Calculated properties

Formula & System & Functional & Remark & Ar projectile depth at deepest penetration (from the topmost host atom, positive downward) [Å] & Minimum projectile–Mo separation during the impact [Å] & Minimum projectile–O separation during the impact [Å] & Energy of the most energetic Mo recoil in the target [eV] & Energy of the most energetic O recoil in the target [eV] \\
\hline
(2×1) O overlayer of 0.5 ML coverage on Mo(110), O in threefold hollows & one impact of a neutral 15 eV Ar atom, 0° incidence, targeted 0.1 Å from the highest atom, which is O, passing 0.10 Å from O 1.1 Å over the top and 1.65 Å from Mo level with the top, 0 K slab & r²SCAN molecular dynamics & one trajectory, not a mean & -1.86 & 2.67 & 1.71 & 3.32 & 6.19 \\